Computed values

compound, symmetry, case, theory, result
W₃Ta₂, -, "slab cut parallel to the (001) plane, film thickness ~8 Å, {100}-oriented with respect to the parent cubic axes, Nb in place of the outermost W", PBEsol, average nearest-neighbor distance 2.761 Å; vertical height h between the lowest and highest atoms 6.389 Å; distance from a substituent to the closest unsubstituted atom of the slab 2.757 Å
monoclinic Pt₃Si, #12, "(110) surface, 13.6 Å thick layer", r2SCAN, average nearest-neighbor distance 2.369 Å; film thickness (nucleus to nucleus) 11.68 Å; min. internuclear distance 2.334 Å
monoclinic TaHfTiSe₆, #8, "2D sheet, 1 ML", r2SCAN+D3(BJ), average nearest-neighbor distance 2.583 Å; vertical height h between the lowest and highest atoms 3.181 Å; lattice parameter along the a axis 3.598 Å; unit-cell parameter b 18.72 Å
Au2Ag3, Immm, "(001) surface, 7.2 Å film", r2SCAN, average nearest-neighbor distance 2.820 Å; film thickness (nucleus to nucleus) 5.625 Å; min. internuclear distance 2.813 Å
tetragonal Ni₅Co₄, #139, "(001) surface, 3.5 Å thick layer", r2SCAN, average nearest-neighbor distance 2.381 Å; film thickness (nucleus to nucleus) 1.668 Å; min. internuclear distance 2.381 Å
tetragonal Ni₂MoTi₃, #123, "(110) surface, 8.7 Å thick layer", r2SCAN, average nearest-neighbor distance 2.487 Å; film thickness (nucleus to nucleus) 6.619 Å; min. internuclear distance 2.408 Å
trigonal Al₆Cu₃Rh, #156, "(11-20) surface, 4.1 Å thick layer", r2SCAN, average nearest-neighbor distance 2.465 Å; film thickness (nucleus to nucleus) 2.233 Å; min. internuclear distance 2.439 Å
PdZrSb2, -, "(100) film, about 8 Å thick (on the ordered crystal's own axes), with As for the outermost Sb", PBEsol, average nearest-neighbor distance 2.682 Å; vertical height h between the lowest and highest atoms 6.304 Å; distance from a substituent to the closest unsubstituted atom of the slab 2.491 Å
Zr₈NO₂, -, "slab cut parallel to the (10-10) plane, ~12 Å thick, indexed on the ordered crystal's axes, outermost O replaced by S", PBEsol, average nearest-neighbor distance 2.217 Å; vertical height h between the lowest and highest atoms 11.19 Å; distance from a substituent to the closest unsubstituted atom of the slab 2.555 Å
LaPtBN, P4/nmm, "(100) surface, 9.5 Å film", r2SCAN, average nearest-neighbor distance 1.891 Å; film thickness (nucleus to nucleus) 7.993 Å; min. internuclear distance 1.398 Å
tetragonal Al₃Sc₂La, #123, "(110) surface, 9.8 Å thick layer", r2SCAN, average nearest-neighbor distance 2.966 Å; film thickness (nucleus to nucleus) 7.998 Å; min. internuclear distance 2.894 Å
Cs3F2Cl, P-3m1, "(10-10) surface, 15.2 Å film", HSE06, average nearest-neighbor distance 2.918 Å; film thickness (nucleus to nucleus) 13.95 Å; min. internuclear distance 2.704 Å
monoclinic Cu₂Co, #10, "(001) surface, 6.2 Å thick layer", r2SCAN, average nearest-neighbor distance 2.446 Å; film thickness (nucleus to nucleus) 4.176 Å; min. internuclear distance 2.446 Å
Zn₃Ru, -, "slab cut parallel to the (100) plane, thickness ≈ 7 Å, Cd substituted for the outermost Zn", PBEsol, average nearest-neighbor distance 2.590 Å; vertical height h between the lowest and highest atoms 6.880 Å; distance from a substituent to the closest unsubstituted atom of the slab 2.721 Å
LaY2In3, P4/mmm, "(110) surface, 10.6 Å film", r2SCAN, average nearest-neighbor distance 3.255 Å; film thickness (nucleus to nucleus) 8.319 Å; min. internuclear distance 3.208 Å
hexagonal ordered Hf₀.₂₅Zr₀.₅Ti₀.₂₅N, #187, "(11-20) surface, 7.7 Å thick layer", r2SCAN, average nearest-neighbor distance 2.111 Å; film thickness (nucleus to nucleus) 6.243 Å; min. internuclear distance 1.984 Å
tetragonal NiNa₂RbO₂, #139, "(100) surface, 6.9 Å thick layer", r2SCAN, average nearest-neighbor distance 2.154 Å; film thickness (nucleus to nucleus) 4.872 Å; min. internuclear distance 1.757 Å
tetragonal Mo₄Ta₃, #139, "(101) surface, 9.5 Å thick layer", r2SCAN, average nearest-neighbor distance 2.652 Å; film thickness (nucleus to nucleus) 8.784 Å; min. internuclear distance 2.565 Å
monoclinic Ru₂V₅, #12, "(100) surface, 9.3 Å thick layer", r2SCAN, average nearest-neighbor distance 2.488 Å; film thickness (nucleus to nucleus) 8.376 Å; min. internuclear distance 2.435 Å
Au₂YbSi₂, -, "slab cut parallel to the (100) plane, thickness ≈ 11 Å, Pt substituted for the outermost Au", PBEsol, average nearest-neighbor distance 2.541 Å; vertical height h between the lowest and highest atoms 8.879 Å; distance from a substituent to the closest unsubstituted atom of the slab 2.400 Å
Ba2HgAsSb, P21/m, "(010) surface, 9.4 Å film", r2SCAN, average nearest-neighbor distance 2.817 Å; film thickness (nucleus to nucleus) 7.564 Å; min. internuclear distance 2.447 Å
monoclinic Cu₃Co₃Ta₂, #8, "(010) surface, 7.2 Å thick layer", PBEsol, average nearest-neighbor distance 2.458 Å; film thickness (nucleus to nucleus) 5.478 Å; min. internuclear distance 2.406 Å
FrInO2, I-42d, "(110) surface, 15.7 Å film", HSE06, average nearest-neighbor distance 2.268 Å; film thickness (nucleus to nucleus) 14.57 Å; min. internuclear distance 1.931 Å
orthorhombic ordered W₀.₅Mo₀.₅S₁.₅Se₀.₅, #26, "2D sheet, 1 ML", HSE06+D3, average nearest-neighbor distance 2.404 Å; vertical height h between the lowest and highest atoms 3.257 Å; lattice parameter along the a axis 3.175 Å; unit-cell parameter b 5.493 Å
Ta2NbMo5, I4/mmm, "(100) surface, 9.0 Å film", r2SCAN, average nearest-neighbor distance 2.692 Å; film thickness (nucleus to nucleus) 6.786 Å; min. internuclear distance 2.625 Å
monoclinic ZrSc₅N₆, #12, "(010) surface, 14.3 Å thick layer", PBEsol, average nearest-neighbor distance 2.166 Å; film thickness (nucleus to nucleus) 12.46 Å; min. internuclear distance 2.094 Å
Zr2AgZn6, P6/mmm, "(11-20) surface, 7.6 Å film", r2SCAN, average nearest-neighbor distance 2.631 Å; film thickness (nucleus to nucleus) 6.332 Å; min. internuclear distance 2.462 Å
Ti2CSb, P63/mmc, "(11-20) surface, 8.0 Å film", r2SCAN, average nearest-neighbor distance 2.249 Å; film thickness (nucleus to nucleus) 7.480 Å; min. internuclear distance 2.025 Å
monoclinic AlLiP₂S₆, #15, "2D sheet, 1 ML", HSE06+D3, average nearest-neighbor distance 2.115 Å; vertical height h between the lowest and highest atoms 2.963 Å; lattice parameter along the a axis 6.745 Å; unit-cell parameter b 10.30 Å
wolframite-type NbScO₄, -, "(010) surface, 11.3 Å thick layer", HSE06, average nearest-neighbor distance 1.912 Å; film thickness (nucleus to nucleus) 10.05 Å; min. internuclear distance 1.839 Å
K2NaNbSe4, I-42m, "(100) surface, 8.0 Å film", HSE06, average nearest-neighbor distance 2.709 Å
orthorhombic Pd₄Pt₃Hf, #71, "(100) surface, 9.8 Å thick layer", r2SCAN, average nearest-neighbor distance 2.735 Å; film thickness (nucleus to nucleus) 7.897 Å; min. internuclear distance 2.681 Å